We ran r²SCAN with semicore states on an O atom (bonded to 1 In and 3 Zn at 1.92 to 2.21 Å) in amorphous InZnO_x (In/Zn = 1/1) (melt-quench model no. 4, without defects) (remark: such values missed their lab check; a learned potential made the glass) and found that its ¹⁷O quadrupolar coupling constant C_Q is 2.73 MHz.
When an O atom (bonded to 2 Ga and 1 Zn; 2.68 Å from the defect) at interstitial H (charge -1; as H on metal; nearest metals Ga at 1.7 Å, Zn at 1.8 Å, Ga at 3.1 Å, In at 3.4 Å and In at 3.5 Å) in low-density amorphous InGaZnO4 (4.75 g/cm³) is calculated with LAK on r²SCAN geometries (remark: such values missed their lab check; a learned potential made the glass; usually not the lowest form at this charge), the ¹⁷O quadrupolar coupling constant C_Q is 2.53 MHz.
When an O atom (bonded to 1 In, 1 Ga and 2 Zn; 2.72 Å from the defect) at interstitial H (charge -1; as H on metal; nearest metals Zn at 1.6 Å, Zn at 2.0 Å, Zn at 2.5 Å, Zn at 2.7 Å and Zn at 3.1 Å) in amorphous multicomponent oxide with In, Ga and Zn cations in a mole ratio of 1:1:4 is calculated with LAK on r²SCAN geometries (remark: such values missed their lab check; a learned potential made the glass; usually not the lowest form at this charge), the ¹⁷O quadrupolar coupling constant C_Q is -2.97 MHz.
We ran LAK on r²SCAN geometries on an O atom (bonded to 3 Ga; 3.16 Å from the defect) at an O vacancy holding one H (charge -1; as H on metal; the missing O was bonded to 3 Ga; nearest metals Ga at 1.8 Å, Ga at 1.9 Å, Ga at 2.2 Å, Ga at 3.3 Å and Ga at 3.9 Å) in amorphous InGaO_x (In/Ga = 1/5) (remark: such values missed their lab check; a learned potential made the glass; metals trap two of the electrons, and in HSE06 such forms are almost never as stable as charge +1) and found that its ¹⁷O quadrupolar coupling constant C_Q is -4.26 MHz.